Calculated properties

gas-phase reaction Fe(CO)4(NCMe) → Fe(CO)3(NCMe) + CO, NCMe: acetonitrile by a collision-limit estimate on ωB97M(2)//PBE0-D3(BJ) (remark: not checked against measurements; far from the other functionals; a ground state's spin is unsure) => log10 of an upper bound on the high-pressure rate constant in s⁻¹ at 200 °C -3.0, log10 of an upper bound on the high-pressure rate constant in s⁻¹ at 300 °C 0.9, log10 of an upper bound on the high-pressure rate constant in s⁻¹ at 400 °C 3.7
hydroxylated (0001) surface of hexagonal La₂O₃ with 10.0 OH groups per nm², reaction SiMe3(NMe2) → SiMe3* + NMe2* (with further changes of bonds; SiMe3(NMe2) = (dimethylamino)trimethylsilane), 1.20 nm² supercell, gas pressure 10 Pa by transition-state theory on r²SCAN+rVV10 (remark: this method missed its lab check on sticking probabilities; the slab has a lower form; the surface has many forms, and lower ones may exist; with estimated vibrations) => base-10 logarithm of the Arrhenius A factor for reaction from the adsorbed precursor state in s⁻¹ at 250 °C 10.6, log10 of the rate constant from the adsorbed state in s⁻¹ at 250 °C 0.7
reaction Pt(CH3)3(Cp)* → Pt(CH2)(CH3)2(Cp)* + H* on Si-terminated PtSi(011) (axes b < a < c) by rev-vdW-DF2 (remark: this method missed its lab check) => Ea from the adsorbed reactant 1.14 eV, Ea,app (from the gas-phase reactant) 0.31 eV
loss of Cl⁻ from HfClBr on gas-phase electron attachment to leave neutral HfBr by PBE0-D3(BJ)//ωB97X-D3(BJ) (remark: not checked against measurements) => reaction threshold energy from thermochemistry at 0 K 1.77 eV
wurtzite ZnO in P63mc, interstitial Mg, in the lowest form on its migration path by hybrid DFT (HSE06) (remark: a rival form or path lies close; not checked against measurements) => relaxation volume for q = +2, EF at the VBM 11.5 Å^3, relaxation volume in charge state +2 with the Fermi level at the conduction band minimum 16.7 Å^3
gas-phase dissociation GaMe(CF3)⁻ → Ga(CF3) + CH3⁻ by ωB97M-V//ωB97X-D3(BJ) (remark: not checked against measurements) => D(0 K) 3.13 eV
N_S/V_S complex (vacancy on the opposite side of the layer) in free-standing monolayer 2H-MoS₂ by dielectric-dependent range-separated hybrid r²SCAN (remark: such values missed their lab check) => trap level Et − Ev (0/+1) 1.02 eV, donor ionization energy (0/+1) 1.73 eV, (+1/0) transition level referenced to vacuum -5.63 eV, acceptor ionization energy (-1/0) 1.94 eV, trap depth Ec − Et (-1/0) 0.81 eV, (0/-1) transition level referenced to vacuum -4.72 eV
a free-standing (001) film of 6 cation layers cut from polar orthorhombic (Pca21) HfO2, polar axis c, at +3% biaxial strain, with 1 × (OH⁻ added on the positive face and H⁺ added on the negative face) per 28 Å² cell by r²SCAN+rVV10 (remark: not checked against measurements; rough, as the bare film leaves this phase) => reaction energy relative to the bare film per pair of charges added to the surfaces, with uptake of H₂O (negative if favorable) -0.877 eV
bare molybdenum(110) versus amorphous HfO₂, OH coverage 6.7 nm⁻², initial uptake of MoO2Cl2 with no inhibitor, precursor pressure of 10 Pa by transition-state theory on optB88-vdW//r²SCAN+rVV10 (no better than guessing on published processes) (remark: r2SCAN+rVV10 missed its lab check on sticking probabilities; first steps on ideal surfaces, not a film's selectivity; one patch of a glass that a learned potential made; this approach missed its lab check on selectivity; uptake on Mo(110) may be too high) => log10 of the uptake rate ratio of Mo(110) to HfO₂ at 250 °C 0.0, log10 of the uptake rate ratio of Mo(110) to HfO₂ at 400 °C 0.0, log10 of the uptake rate ratio of Mo(110) to HfO₂ at 550 °C 0.1
F on O's site in amorphous In-Zn oxide (In:Zn = 5:1), at an O site originally bonded to In at 2.09 Å, In at 2.10 Å, In at 2.16 Å by DD-PBE0 (remark: a learned potential made the glass; not checked against measurements; one site in one model; may include the glass's own relaxation; the ion has left its site, so it's more like an interstitial near a neutral vacancy) => trap depth Ec − Et (-1/+1) -0.84 eV
Al₃Sc in Pm-3m, #221, vacancies created by randomly removing Sc atoms, concentration 48% on the scandium sublattice, 12.0 per 100 sites overall by r²SCAN on PBEsol geometries => approximate Sc share of the projected DOS at the Fermi level 51 %, approximate Al share of the projected DOS at the Fermi level 49 %
SiN* + * → N* + Si* on Mo(321), with * a surface site by optB88-vdW//rev-vdW-DF2 (remark: not checked against measurements) => reaction energy at infinite separation of the adsorbed species -0.44 eV
zinc-blende GaP in F-43m, #216, interstitial gallium (Gaᵢ), charge +2, spin 1/2, about Td symmetry, nucleus: P with 4 Ga at 2.33 to 2.37 Å, 4.57 Å from the atom with the most spin, mean of 12 alike by hybrid DFT (HSE06) => net spin within the atom's Voronoi cell 0.006 electrons, net s-electron spin within the atom's projector augmented-wave sphere 0.001 electrons, integrated p spin density inside the atomic PAW sphere 0.003 electrons
1st intermediate of Ga-P cleavage by aq. HF₂⁻ (Ga(OH)₂(H₂O)-PH₂, cluster model for GaP), 3 further explicit waters, etchant at 1 mol/L, a path on which the metal first binds the new group; at this point: with the bond whole and a new group other than water on the metal by B3LYP-D4/C-PCM => length of the Ga–P bond to the leaving group 2.330 angstrom, length of the new Ga-F bond 1.855 angstrom, angle between the newly formed bond and the leaving-group bond 113 degrees
SiMe3(NHSiMe3) adsorbed on Si(100)-(2×1), with one NH2 and one H on each dimer, and every NH2 on the same side of the row, coverage 0.85 per nm², intact by r²SCAN+rVV10 => sum of the net atomic Bader charges over the adsorbate -0.01 e, change in vacuum level on adsorption 0.05 eV
layer of (001)-oriented m-HfO₂ with an amorphous SiO₂ underlayer, O atom (bonded to 2 Hf at 2.03 to 2.07 Å and 1 La at 2.27 Å; bonded to the added La; 2.0 Å into the monoclinic HfO2 from the interface) at an O vacancy with 2 La in place of 2 Hf beside it (charge -2; 1.0 Å into the monoclinic HfO2 from the interface) in a stack by HSE06 ΔSCF (remark: atoms' shifts narrowly missed their lab check; one small model of the interface; includes a wider rearrangement of the stack) => O 1s core-level shift relative to the mean binding energy inside the defect-free monoclinic HfO₂ -1.04 eV